Calculated properties

With HSE06 on r2SCAN geometries, we obtain for an O atom (bonded to 2 In and 2 Ga at 1.82 to 2.53 Å) in amorphous ternary oxide containing indium and gallium in a mole ratio of 2 to 1 (defect-free, quenched sample 6) (remark: such values missed their lab check; a learned potential made the glass) a ¹⁷O quadrupolar coupling constant C_Q of -3.16 MHz. Calculations on the reactant complex of the gas-phase reaction Mo(MeCp)(CO)2(NO) + Si(NH2)4 → Mo(NHSi(NH2)3)(CO)2(NO) + MeCpH (singlet; second reactant: a molecular model of an amino group; surface modeled: silicon nitride; MeCpH: 1-methylcyclopentadiene) with ωB97X-D3(BJ) yield a H–C separation for the bond created by the reaction of 3.20 Å and a MBO of the H–C bond that forms in the reaction of 0.00. With r2SCAN, we obtain for an O atom (bonded to 4 In at 2.09 to 2.26 Å) in amorphous ternary oxide containing indium and gallium in a mole ratio of 3 to 1 (defect-free, quenched sample 8) (remark: such values missed their lab check; a learned potential made the glass) a ¹⁷O quadrupolar coupling constant C_Q of 2.76 MHz and an asymmetry parameter η of the electric field gradient tensor of 0.82. Calculations on the reaction B-C + HBr → B-Br + H-C of one molecule with one B-C bond in amorphous SiBCN network in which 8% of the atoms are hydrogen (simulation cell Si₂₈B₂₄N₅₄C₈H₁₀) (lowest found in a search over such bonds) with r2SCAN on r2SCAN+rVV10 geometries (remark: the same calculation in r2SCAN+rVV10 missed its lab check on reaction energies; the glass is a bond-switching model; this glass's gap and easiest reactions may be those of defects) yield an energy change on reaction, starting from the free gas and the gas-free glass (negative when favoured) of -1.07 eV. Calculations on the aqueous cleavage of the Si-H bond of Si-H on the dimer of a nine-atom cage cut from Si(100) and capped with H (a cluster model of silicon) by water (helped by NH3) (3 further explicit waters, etchant at 1 mol/L, associative path) with LC-ωPBE-D3(BJ)/SMD//B3LYP-D4 (remark: this method missed its lab check) yield a Gibbs energy change ΔG for forming the prereaction complex from the separated reactants at 25 °C of 28.6 kJ/mol, a free energy of TS1 (Si–O formation with H transfer) relative to the isolated reactants at 25 °C of 78.0 kJ/mol, a Gibbs free energy of the intermediate (adduct) relative to the separated reactants at 25 °C of 71.4 kJ/mol, a free energy of the second transition state (Si–H bond breaking with 2 hydrogen transfers) with respect to the isolated reactants at 25 °C of 108.5 kJ/mol and a ΔG(separated reactants → product complex) at 25 °C of -23.4 kJ/mol. Calculations on a free-standing [111] NW (diameter 0.43 nm) of cubic hafnium mononitride (HfN) (No. 225) (10 atoms per repeat, as Hf5N5) with PBEsol on rescaled r2SCAN geometries yield a maximum atomic magnetic moment of 0.19 μB, an algebraically smallest magnetic moment on any atom (largest moment defined as positive) of -0.02 μB and a sum of local magnetic moments per 10-atom cell of 0.60 μB. With rev-vdW-DF2, we obtain for gaseous Li(C17H35N4) (C17H35N4 has SMILES CCN(CC)CCN=C(C)C=C(C)[N-]CCN(CC)CC) (from the crystal with space group P-1, 4 formula units per primitive cell) a dipole moment μ of 4.10 D and a Li-N bond length (avg.) of 2.050 Å. With BEEF-vdW on rev-vdW-DF2 geometries, we obtain for an ordered monolayer of the alkyne C8H6 (R-C≡CH → RCC* + ½ H2, R = phenyl) on unmodified RuAl (110) surface (3.99 molecules per nm², 2 per cell) (remark: not checked against measurements; r2SCAN+rVV10's magnetism here may be an artefact) a monolayer formation energy per molecule from the uncoated substrate and the vapor (negative values favorable) of -2.08 eV and a Φ_bare of 4.91 eV. Calculations on a shorted capacitor of polar (Pca21) Hf0.5Zr0.5O2 (001) between Mo(110) electrodes (8 cation planes thick, ordered alloy, bcc Mo strained to fit the film, abrupt single-domain model, polarization counted from cubic fluorite, with 1/2 O removed for each outermost cation at its top interface, polarized toward the top interface) with PBEsol on r2SCAN+rVV10 geometries (remark: not checked against measurements) yield an E⊥ in the film (normal to the film plane, negative if opposing P) of -2.5 MV/cm. With r2SCAN+rVV10//rev-vdW-DF2, we obtain for Si₃H₈(a) → SiH₃SiHSiH₃(a) + H(a) on Si-terminated t-WSi₂(112) predosed to a coverage of 12.9 O atoms/nm² (1.24 nm² cell) (remark: the same calculation in rev-vdW-DF2 missed its lab check on clean surfaces' barriers; the surface itself rearranges; may include a further rebuilding of the surface) a reverse reaction barrier with respect to separately adsorbed products of 1.52 eV and an apparent activation barrier, referenced to the gas-phase reactant of 0.34 eV. With DD-RSH-CAM, we obtain for As at an interstitial site in zinc-blende ZnS (remark: a lower state may be missing; a charge may not be stable; this method missed its lab check) a donor level (0/+) above Ev of 2.31 eV, a donor level (0/+) below Ec of 1.79 eV, an acceptor level (-/0) above Ev of 2.54 eV and an acceptor level (-/0) below Ec of 1.55 eV. With RPBE on rescaled r2SCAN geometries, we obtain for a free-standing 0.67 nm thick (010) film of NiSi (Pnma) (4 atomic layers, with 3.5 Cl atoms/nm² adsorbed in an ordered layer on the top face, 300 K, current along [100]) (remark: not checked against measurements) a G_ball/W (ΔEF = -0.2 eV) of 3.78 G₀/nm, a G_ball/W (ΔEF = -0.1 eV) of 3.95 G₀/nm, a G_ball/W (ΔEF = +0.1 eV) of 4.73 G₀/nm and a G_ball/W (ΔEF = +0.2 eV) of 5.00 G₀/nm. With PBEsol, we obtain for the band of the Si-Ge stretch of GeH2 bonded to C and Si (mixed with the motion of the slab's own bonds; rock of GeH2 bonded to C and Si; one mode per cell) at the reacting site after the step GeH3CH3(g) → GeH2CH3* + H* (at the two atoms of one dimer (bare Si and bare Si)) on clean 2×1-reconstructed Si(001) surface (2.4 nm² cell) (remark: not checked against measurements; the product may have lower forms; less sure, as it couples to atoms that were held; rough, from few k-points) a sum of the two in-plane components of the infrared intensity per cell of 2.0 km/mol. Calculations on Ti substituting for Al at the coincidence interface of NiAl(110) with Ru(0001) (one solute atom per 0.93 nm², matched at 8:15 surface cells, rotated by 30°, Ru strained by -0.2% and -2.2%) with PBEsol (remark: the same calculation in r2SCAN missed its lab check; an idealized interface, with no sites tried inside the Ru; the conductor would break within itself first) yield a free-surface minus interface segregation energy per solute atom (Rice-Wang, negative = embrittling), with the solute on the Ru fracture surface of 1.84 eV. With LAK on r2SCAN geometries, we obtain for W-doped MgZnO₂ (Pmc2₁), 12.5% W_Zn, 2.6×10²¹ cm⁻³ (ordered alloy, periodic array of neutral dopants, at the undoped r2SCAN lattice, site symmetry m, no spin-orbit coupling) (remark: not checked against measurements; the host is distorted throughout the cell; another form is close in energy, and other methods may prefer it; one dopant per cell can't show mixed charge states) a free carriers per dopant in the host bands of 0.00. With r2SCAN, we obtain for an In atom (bonded to 6 O; 2.45 Å from the defect) at interstitial H (charge +1; as a hydroxyl; nearest metals Zn at 2.2 Å, In at 2.4 Å, In at 2.6 Å, Ga at 2.6 Å and In at 2.9 Å) in amorphous phase of In-Ga-Zn-O with 3:1:1 cation stoichiometry (remark: such values missed their lab check, which had only other elements; a learned potential made the glass) a ¹¹⁵In C_Q of 166 MHz and an asymmetry parameter η of the electric field gradient tensor of 0.62. Calculations on the aqueous oxidation of the Si-Si bond of Si(OH)3-SiH2PH2 (a cluster model of phosphorus-doped silicon) by HO2⁻ (3 further explicit waters, etchant at 1 mol/L, multistep oxidation) with PBE0-D3(BJ)/SMD//B3LYP-D4 (remark: this method missed its lab check; the change with temperature is unreliable) yield a log₁₀(k_TST/s⁻¹) per bond (80 °C, [etchant] = 1 M) of 6.5. With RPBE, we obtain for H diffusion along the Σ11 (113)[1-10] symmetric tilt grain boundary in bcc Mo (remark: the same calculation in r2SCAN missed its lab check) an excess energy of H on a substitutional site over the most favorable H configuration there of 1.13 eV and an interstitial H energy relative to the most stable H site there of 0.00 eV. With HSE06 on r2SCAN geometries, we obtain for an O atom (bonded to 2 In and 2 Zn at 1.97 to 2.25 Å) in amorphous phase of In-Ga-Zn-O with 1:1:4 cation stoichiometry (defect-free, quenched sample 6) (remark: such values missed their lab check; a learned potential made the glass) a ¹⁷O quadrupolar coupling constant C_Q of -2.55 MHz. Calculations on inward diffusion of F at the Si-terminated ZrSi2(021) surface (axes c < a < b, 1.6 F atoms/nm², from its most stable site up to 2.58 Å deep to that 2.58 to 5.16 Å deep) with r2SCAN+rVV10 on rescaled rev-vdW-DF2 geometries (remark: not checked against measurements; the saddle leads to a state with a displaced host atom) yield a ZPE-uncorrected overall barrier of 0.82 eV. Calculations on the reaction SiH3CH3* → CH3* + SiH3* on Ru/Si-terminated CsCl-type RuSi(110) precovered with 3.1 PF3 per nm² (0.97 nm² cell) with harmonic transition-state theory on RPBE//rev-vdW-DF2 (remark: the surface itself rearranges) yield a 300 °C reverse rate constant per site at unit coverages, log10(k/s⁻¹) of 6.8 and a log10 of the reactive sticking probability at 300 °C, assuming no blocking by the layer of -14.6. Calculations on the etch step (*N)2(*NH)SiF + HF(g) → (*N)(*NH)SiF2 + *NH (HF breaking the Si-N back bond (to *N)) on amorphous Si₃N₄ with 4.3 × 10¹⁴ F/cm² and 4.3 × 10¹⁴ NH/cm² (at the Si that starts bonded to F at 1.59, N at 1.69, N at 1.80 and N at 1.84 Å, whose 1.80 Å bond breaks, 1.16 nm² cell) with r2SCAN+rVV10 (remark: one patch of a glass that a learned potential made; one site of one small amorphous model; the surface is metastable, as it has a lower form) yield a ZPE correction to the activation energy from the adsorbed state of -0.06 eV, a ZPE correction to the transition-state energy relative to the separated reactants of 0.02 eV and a zero-point energy correction to the adsorption energy prior to reaction of 0.07 eV. With binary-encounter-Bethe (BEB) theory on G0W0 levels//ωB97X-D3(BJ), we obtain for gaseous Si(SiCl3) (name: (trichlorosilyl)silicon) (remark: not checked against measurements) an electron energy at the peak of the ionisation cross section of 62 eV. Calculations on the metathesis reaction SiH₂I₂ + SnCl₄ → SiHClI₂ + SnHCl₃ in the gas phase with PW6B95-D3(BJ)//ωB97X-D3(BJ) (remark: not checked against measurements) yield an activation enthalpy at 298 K relative to the separated reactants on the singlet surface of 109.2 kJ/mol.